Computed values

the third transition state in the aqueous cleavage of the Si-Si bond of SiF3-Si(SiH3)(GeH3)2 (a cluster model of SiGe) by HF2⁻ (3 further explicit waters, etchant at 1 mol/L, associative path; at this point: Si-Si breaks) was studied in B3LYP-D4/C-PCM (remark: the vibrations don't confirm a saddle), where its interatomic distance r(Si-Si) for the bond to the departing group equals 3.337 Å and its imaginary frequency magnitude equals 21 cm-1.

the second transition state in the aqueous cleavage of the Si-Si bond of SiH(SiH3)2-SiH3 (a cluster model of silicon) by HF (4 further explicit waters, etchant at 1 mol/L, associative path; at this point: Si-Si breaks and H transfer) was studied in B3LYP-D4/C-PCM, where its interatomic distance r(Si-Si) for the bond to the departing group equals 3.535 Å and its imaginary frequency magnitude equals 627 cm-1.

the second TS in the oxidation of the Si-Si linkage of the SiF3-SiH(SiH3)2 Si cluster by H2O2 in aqueous solution (3 further explicit waters, etchant at 1 mol/L, multistep oxidation; at this point: Si-O forms, Si-Si breaks, O-O breaks and H transfer) was studied in B3LYP-D4/C-PCM, where its interatomic distance r(Si-Si) for the bond to the departing group equals 2.450 Å and its imaginary frequency magnitude equals 357 cm-1.

Within B3LYP-D4/C-PCM, the third transition state in the aqueous cleavage of the Si-Si bond of Si(OH)F-Si on an edge of a ten-atom cage cut from silicon and capped with H, as on a (100) face (a cluster model of silicon) by HF2⁻ with NH4⁺ (3 further explicit waters, etchant at 1 mol/L, its parts already together, associative path; at this point: 2 H transfers) is found to have an interatomic distance r(Si-Si) for the bond to the departing group of 4.149 Å and an imaginary frequency magnitude of 420 cm-1.

Within B3LYP-D4/C-PCM, the first transition structure for solution-phase (water) oxidation of the Si–Si linkage of SiF3–SiH2F, a silicon cluster model, by HO2⁻ (3 further explicit waters, etchant at 1 mol/L, multistep oxidation; at this point: Si-O forms and 2 H transfers) is found to have an interatomic distance r(Si-Si) for the bond to the departing group of 2.320 Å, an imaginary frequency magnitude of 128 cm-1, a bond-forming Si–O distance of 2.234 Å and an angle between the incoming and leaving groups at the reaction center of 74 °.

Within B3LYP-D4/C-PCM, the third transition state in the aqueous cleavage of the Si-Si bond of Si(OH)3-SiH2SiH3 (a cluster model of silicon) by HF (3 further explicit waters, etchant at 1 mol/L, associative path; at this point: 2 H transfers) is found to have an interatomic distance r(Si-Si) for the bond to the departing group of 3.966 Å and an imaginary frequency magnitude of 462 cm-1.

Within B3LYP-D4/C-PCM, the third transition state in the aqueous cleavage of the Si-Si bond of Si(OH)3-SiH2SiH3 (a cluster model of silicon) by water (3 further explicit waters, in pure water, associative path; at this point: 2 H transfers) is found to have an interatomic distance r(Si-Si) for the bond to the departing group of 3.993 Å and an imaginary frequency magnitude of 803 cm-1.

the second intermediate in the aqueous cleavage of the Si-Si bond of SiF3-SiH2CH3 (a cluster model of carbon-doped silicon) by F⁻ (3 further explicit waters, etchant at 1 mol/L, associative path; at this point: adduct) was studied in B3LYP-D4/C-PCM, where its interatomic distance r(Si-Si) for the bond to the departing group equals 2.373 Å, its new-bond length d(Si–O) equals 2.049 Å and its angle between the newly formed bond and the leaving-group bond equals 90 °.